{"formula": "a-HfO2 with a surface OH coverage of 6.7 per nm²", "case": "reaction O-H* + HfCp(NMe2)3 → O-Hf(C5H5)(NMe2)2* + HNMe2 (HfCp(NMe2)3 = (cyclopentadienyl)tris(dimethylamido)hafnium) at a full inhibitor layer of trichloro(propyl)silane (bound by Si(nPr)Cl3 + H* → SiC3H7Cl2* + HCl; 2.5 per nm²), lateral cell area: 1.19 nm²", "xc": "rev-vdW-DF2//r2SCAN+rVV10", "remark": "not checked against measurements; a higher saddle may lie on the way; a spectator ligand has slipped on or left its metal; an unconfirmed saddle; one patch of a glass that a learned potential made", "apparent barrier (transition state vs. separated reactants) [eV]": 2.11, "E_TS − E_IS, with the adsorbed state as initial state (IS) [eV]": 2.84, "ΔE_TS, inhibited minus uninhibited surface, each at its best site [eV]": 3.51}
{"formula": "adsorbed AlH2(N(CH3)3) on Rh(111)", "xc": "optB88-vdW//rev-vdW-DF2", "remark": "the same calculation in rev-vdW-DF2 missed its lab check", "formation energy relative to Al(s), CH4(g), NH3(g) and H2(g) [eV]": -1.07}
{"formula": "HfCl4 adsorbed on amorphous SiO2 with 4.1 Si-CH3 per nm²", "case": "coverage 0.69 per nm², intact", "xc": "r2SCAN+rVV10", "remark": "not checked against measurements; one small patch, and a learned potential made the glass; at best metastable, as a reacted form is lower in r2SCAN+rVV10", "adsorption energy (negative if bound) [eV]": -0.93}
{"formula": "threefold-coordinated Si atom with one dangling bond and three O neighbours, near the interface between SiO2 and Si0.75Ge0.25(001) strained to the Si lattice", "case": "3.6 Å into the amorphous SiO2 from interface 2, total charge 0, reaction: Si-H + H2O → Si-OH + H2", "xc": "HISS", "remark": "one path at one site in one model; an end point may not be fully relaxed; the path dips below its start; not checked against measurements", "energy of the initial state with respect to a lone neutral passivated site and a free H2O molecule [eV]": -0.17}
{"formula": "amorphous Si3N4 (4.3 NH2 and 4.3 NH per nm²) with MoCl5 chemisorbed at a surface N-H site as N-MoCl4* after loss of HCl", "case": "reaction MoCl4* + H2 → MoHCl3* + HCl, lateral cell area: 1.16 nm²", "xc": "r2SCAN+rVV10", "remark": "not checked against measurements; its edge-sharing tetrahedra may be unusually reactive; one patch of a glass that a learned potential made; the adsorbed by-product has given its proton to another atom; the precursor's own reaction is doubtful; the slab has a lower form", "ΔE_rxn (separated reactants → adsorbed products) [eV]": 0.50, "reaction energy for desorption of the gaseous product [eV]": 0.44}
{"formula": "reaction N(CH3)2* → CH3N* + CH3* on Al-terminated γ-TiAl(110)", "xc": "optB88-vdW//rev-vdW-DF2", "remark": "the same calculation in rev-vdW-DF2 missed its lab check", "intrinsic activation energy of the surface step, from the adsorbed reactant [eV]": 1.84}
{"formula": "elementary step TiI4(ads) + H(ads) → TiI3(ads) + HI(ads) on the Al-terminated (110) surface of Al3Ti", "xc": "harmonic transition-state theory on rev-vdW-DF2", "remark": "this method missed its lab check on barriers; probably too high; only an estimate, as no saddle converged", "log10 of the forward rate constant in site⁻¹ s⁻¹ at 200 °C and unit coverages": -3.1, "log10 of the forward rate constant in site⁻¹ s⁻¹ at 300 °C and unit coverages": 0.2, "log10 of the forward rate constant in site⁻¹ s⁻¹ at 400 °C and unit coverages": 2.5, "log10(k_rev/s⁻¹) at 300 °C, per site at unit coverages": 10.2}
{"formula": "Ru substituting for Al at the (112)[1-10] symmetric tilt grain boundary in θ-CuAl2", "case": "one solute atom per 0.83 nm²", "xc": "PBEsol", "remark": "not checked against measurements; a lower, rearranged form isn't counted; the fracture surfaces are metastable", "free-surface minus interface segregation energy per solute atom (Rice-Wang, negative = embrittling), with the most stable site on either fracture surface [eV]": 0.12}
{"formula": "heavily Cl-doped In2O3 (Ia-3) with 2.08% substitution on the O sublattice (9.5×10²⁰ cm⁻³)", "case": "periodic charge-neutral doping, pristine r2SCAN lattice constants, SOC not included", "xc": "HSE06 on r2SCAN geometries", "remark": "not checked against measurements", "doping-induced valence band edge shift (aligned at the host cores) [eV]": -0.035, "band-unfolding weight of the VBM state [%]": 97, "Cl contribution to the valence band maximum [%]": 0.7, "conduction-band shift ΔE_c relative to the undoped crystal, aligned at the host cores [eV]": -0.107, "CBM spectral weight [%]": 99, "Cl contribution to the conduction band minimum [%]": 0.9}
{"formula": "CF3⁺ + NO + 2e⁻ channel in electron ionization of gas-phase CF3NO", "case": "parent molecule: trifluoronitrosomethane", "xc": "r2SCAN-D4//ωB97X-D3(BJ)", "thermodynamic threshold energy at 0 K [eV]": 10.60}
{"formula": "amorphous phase of InGaZnO4 (3 K/ps quench)", "case": "In atom (bonded to 6 O at 2.07 to 2.31 Å), pristine structure from quench run 2", "xc": "LAK on r2SCAN geometries", "remark": "such values missed their lab check, which had only other elements; a learned potential made the glass", "quadrupole coupling constant C_Q of ¹¹⁵In [MHz]": -230}
{"formula": "the gas-phase reaction MoH2Cp2 + Si(OH)4 → MoH2(OSi(OH)3)Cp + CpH", "case": "second reactant: a molecular model of a silanol, in a model with no Si-H; surface modeled: silica", "xc": "PW6B95-D3(BJ)//ωB97X-D3(BJ)", "remark": "not checked against measurements; part of the path wasn't followed, so the barrier may be higher", "enthalpy of activation at 298 K (singlet pathway, from separated reactants) [kJ mol⁻¹]": 155.2}